Simulation summary

According to MACE-MPA-0 (machine-learned potential), Ti2TaSn (Fm-3m, cubic) has a lowest optical phonon at the zone centre (negative if imaginary) of 127.9 cm⁻¹.

At the PBEsol level, Ca2HfZrSb2P2 (P2/m, monoclinic) shows a volume of 24 Å³ per atom.

According to HSE06, Ba2AlO3Cl (P4/nmm, tetragonal) has a calculated smallest direct gap of 5.133 eV.

At the SOGGA11 level, SrCa2In2As4 (C2/m, monoclinic) shows a volume of 31 Å³ per atom.

At the WC level, Sr3SSe2 (P-3m1, trigonal) (under 2 GPa pressure) shows a calculated band gap of 2.1 eV.

According to SCAN+rVV10, Cs2CdSeS (Ima2, orthorhombic) has a calculated band gap of 2.6 eV.

According to HISS, Eu2Pd3 (Immm, orthorhombic) has a magnetic moment of 2.8 μB per atom.

According to PBEsol, Mg5PdAl (P4/mmm) has a lowest optical phonon at the zone centre (negative if imaginary) of 123.1 cm⁻¹.